With r2SCAN+SOC, we obtain for a (11-20)-oriented surface of BaMgPdAl (space group #160) (8.9 Å film) a surface energy σ of 0.76 J/m^2.

Calculations on a Bi-for-Zr substitution in MgZr3N (space group #221) (1 in 24) with PET-OMat-S (machine-learned potential) yield a ΔE_sub of 2.77 eV.

With PBEsol, we obtain for the (110) surface of BaCuMnSe3 (space group Cmcm) (11.4 Å film) an average DOS within approximately ±0.2 eV of the Fermi level of 0.310 states/eV per atom, a spin polarization near the Fermi level of 96.69 % and a maximum local spin moment of 3.998 μ_B.

Calculations on a (010)-oriented surface of Ca6Zn5Ga (space group #65) (7.6 Å film) with HSE06 yield a computed band-gap energy of 0.00 eV.

Calculations on a (010)-oriented surface of Al2BAs3 (space group #44) (11.4 Å film) with HSE06 yield a computed minimum direct band gap of 1.497 eV.

Calculations on a (100)-oriented surface of NiAu2In (space group #139) (4.0 Å film) with LDA (remark: doubtful: it includes the strain energy of another functional's geometry) yield a surface energy σ of 1.42 J/m^2.

With HSE06, we obtain for a (10-10)-oriented surface of MgZnSSe (space group #186) (6.9 Å film) a computed minimum direct band gap of 3.343 eV.

With PBEsol, we obtain for a (010) thin film of Ta2NbP (about 14 Å thick (on the ordered crystal's own axes), with Mo for the outermost Nb) an electron work function of 4.73 eV.

Calculations on HfNi11P (space group #12) with HISS yield an average DOS within approximately ±0.4 eV of the Fermi level of 0.561 states/eV per atom.

Calculations on LaGa2Si2 (space group #164) with PBEsol yield an average DOS within approximately ±0.4 eV of the Fermi level of 0.376 states/eV per atom.

With LDA, we obtain for a Bi-for-Ti substitution in Ag4TiTe4 (space group #121) (1 in 4) (remark: doubtful: it includes the strain energy of another functional's geometry) a ΔE_sub of 2.97 eV.

Calculations on TiTa2Se4 (space group #12) with PET-OMat-S (machine-learned potential) (remark: without LO-TO splitting) yield a maximum zone-center phonon frequency (no LO-TO splitting) of 261 cm-1.

Calculations on a Sb-for-As substitution (site 2 of 2) in Y8GeAs4S3 (space group #166) (1 in 8) with OFR2 (remark: doubtful: it includes the strain energy of another functional's geometry) yield a ΔE_sub of 1.26 eV.

Calculations on the (010) surface of InGa4Sb5 (space group Imm2) (10.9 Å film) with BEEF-vdW (remark: doubtful: it includes the strain energy of another functional's geometry) yield a surface energy σ of 0.48 J/m^2.

Calculations on a S-for-F substitution in Rb2ZrF6 (rubidium hexafluorozirconate) (space group #164) (1 in 18) with HSE06 yield a ΔE_sub of 5.48 eV.

With rVV10, we obtain for La2SeF2Cl2 (space group #166) a lowest optical phonon frequency at Γ (imaginary shown as negative) of 54.69 cm-1.